Calculated properties

DFT-HSE06 run on wurtzite aluminum nitride, Y_{Al} center, in its lowest form at each charge (remark: not checked against measurements) finished: variation in defect formation energy with Fermi level at the top of the valence band, charge state +1, isotropic volume change of -1.5% = 246 meV, variation in defect formation energy with Fermi level at the top of the valence band, charge state +1, isotropic volume change of +1.5% = -239 meV, ΔE_form (-2% biaxial strain, (001) plane, q = +1, E_F at VBM) = 377 meV, strain-induced shift in formation energy for the lowest-energy defect orientation, uniaxial stress along [100], -1% strain, q = +1, E_F = E_VBM = 54 meV, strain-induced shift in formation energy for the lowest-energy defect orientation, uniaxial stress along [100], +1% strain, q = +1, E_F = E_VBM = -77 meV
one-shot HSE06 on r2SCAN+rVV10 orbitals and geometries run on free-standing (101) slab of tetragonal (P42/nmc) HfO2 with 5 cation layers, indexed on a 3.6 × 3.6 × 5.2 Å cell, at -3% biaxial strain, bare (remark: not checked against measurements; the k-mesh can miss a band edge) finished: EA (bulk band edge, mean of both faces) = 1.98 eV
optB88-vdW//rev-vdW-DF2 run on Si2H6 adsorbed on Mo(111) (remark: the same calculation in rev-vdW-DF2 missed its lab check; some starts fell apart, so it may be short-lived) finished: adsorbate binding energy (negative = attractive) = -1.88 eV, formation energy relative to SiH4(g) and H2(g) = -1.75 eV
ωB97X-D3(BJ) run on gaseous GaH2(NEtMe), name: (ethylmethylamido)dihydridogallium finished: center-to-ligand Ga-H separation = 1.562 Å, Ga–N distance = 1.817 Å, ∠H–Ga–H = 127 deg, bond angle ∠(H–Ga–N) = 117 deg
r2SCAN on r2SCAN+rVV10 geometries run on hydroxylated α-quartz SiO2(0001) (9.7 geminal OH/nm²), Cl atom (bonded to Mo; one of 4 alike) of intact adsorbed MoOCl4, coverage 0.70 per nm² finished: Bader atomic charge q(Cl) in the electronic ground state = -0.45 e, net Bader charge of the core-ionized chlorine atom, core-hole charge included = 0.10 e, increase in the adsorbate's Bader electron population with the core hole (an overestimate of the charge transfer) = 0.08, highest minus lowest initial-state Cl 2p3/2 core-level shift (CLS) among like atoms = 0.13 eV
r2SCAN with semicore states run on amorphous In-Ga-Zn oxide (In:Ga:Zn = 3:1:1), In atom (bonded to 5 O at 2.09 to 2.36 Å), defect-free, quenched sample 4 (remark: such values missed their lab check, which had only other elements; a learned potential made the glass) finished: ¹¹⁵In nuclear quadrupole coupling constant (C_Q) = 143 MHz
DFT-HSE06 run on wurtzite AlN with P on 4.17% of the anion sites, stress-free, Al48P2N46 cell (remark: this method missed its lab check) finished: calculated E_g (counting any defect levels) = 4.7 eV
r2SCAN+rVV10 run on V_N at a (10-10) 180° domain wall in wurtzite GaN, the zigzag inversion boundary IDB*, charge +1, one defect per 99 Å² of wall (remark: not checked against measurements; uncorrected for its images' field, which can attract the wall) finished: defect–domain-wall binding energy (positive = attractive) = 0.265 eV, absolute energy difference between the two domains = 0.000 eV
DFT-r2SCAN run on amorphous oxide with a metal composition of In:Ga:Zn = 1:3:6, Zn atom (neighbours O at 1.93, 1.98 and 2.03 Å; H at 1.73 Å; nearest metal Zn at 3.04 Å; 1.73 Å from the defect) at an O vacancy holding one H (charge 0; as H on metal; the missing O was bonded to 1 Ga and 3 Zn; nearest metals Ga at 1.8 Å, Zn at 1.9 Å, Zn at 2.4 Å, Zn at 2.7 Å and Ga at 2.9 Å) (remark: not checked against measurements; a learned potential made the glass; it may ionize in a larger cell; the isotropic part lacks core polarization; this form is never the stable one in HSE06) finished: zinc-67 isotropic hyperfine constant = 86.7 MHz, ⁶⁷Zn hyperfine tensor eigenvalue closest to zero = 82.3 MHz, ⁶⁷Zn hyperfine tensor eigenvalue of second-largest magnitude = 83.7 MHz, largest-magnitude ⁶⁷Zn A-tensor principal component = 94.1 MHz
r2SCAN+rVV10 run on organosilicate glass (SiCOH) with CH3/Si = 1 (Si22C22O33H66 model), one H2O molecule, at one cell's lowest site, centred 2.72 Å from the nearest atom of the undisturbed glass, closest contact H to O 2.14 Å, at rest (remark: the glass is a bond-switching model) finished: guest harm. vib. freq. (7th highest, glass fixed) = 130 cm^-1, guest harm. vib. freq. (8th highest, glass fixed) = 70 cm^-1, guest harm. vib. freq. (9th highest, glass fixed) = 60 cm^-1
ωB97M-V without VV10//ωB97X-D3(BJ) run on gaseous NbH3, name: niobium trihydride (remark: a structure keeps a stray imaginary mode) finished: dipole moment μ = 0.12 D
RPBE-D3//r2SCAN+rVV10 run on ethylenediamine adsorbed on hydroxylated α-Al2O3(0001), with 15.3 bridging OH per nm², coverage 0.73 per nm², intact (remark: not checked against measurements) finished: electronic adsorption energy ΔE_ads, exothermic negative = -0.85 eV
rev-vdW-DF2 run on Ta2Cl10 crystal, molecular crystal, space group C2/m, 3 formula units per primitive cell finished: ρ = 3.752 g/cm3, unique-axis cell parameter = 17.806 Å, lowest optical phonon frequency at Γ = 24 cm^-1
PBEsol on r2SCAN geometries run on TiSi2 in Fddd, Mn on Si's site, rich limits set by the pure elements or spontaneous vacancies, ignoring other compounds (remark: not checked against measurements) finished: solution energy of Mn under Ti-rich conditions, relative to bulk Mn = 0.83 eV, solution energy of Mn under Si-rich conditions, relative to bulk Mn = 1.84 eV
r2SCAN + spin-orbit coupling + a Boltzmann size-effect model run on tetragonal RhMg2 in I4/mmm, no. 139, averaged over orientations, single crystal with fully diffuse surfaces (remark: not checked against measurements; its bulk resistivity comes from a calculation that missed its lab check) finished: 295 K resistivity of a square nanowire, 5 nm × 5 nm cross-section = 32.2 micro-ohm cm, 295 K resistivity of a square nanowire, 10 nm × 10 nm cross-section = 19.3 micro-ohm cm, 295 K resistivity of a square nanowire, 20 nm × 20 nm cross-section = 12.7 micro-ohm cm, 295 K resistivity of a square nanowire, 50 nm × 50 nm cross-section = 8.71 micro-ohm cm
LAK on r2SCAN geometries run on amorphous InGaZnO4 (cooled at 3 K/ps), O atom (bonded to 1 In and 3 Zn; 3.44 Å from the defect) at interstitial H (charge -1; as a hydroxyl; nearest metals Ga at 2.4 Å, In at 2.4 Å, Zn at 2.4 Å, In at 2.7 Å and Ga at 3.4 Å) (remark: such values missed their lab check; a learned potential made the glass; metals trap two of the electrons, and in HSE06 such forms are almost never as stable as charge +1; includes a lasting rearrangement of the glass) finished: ¹⁷O quadrupole coupling C_Q (eQV_zz/h) = 2.14 MHz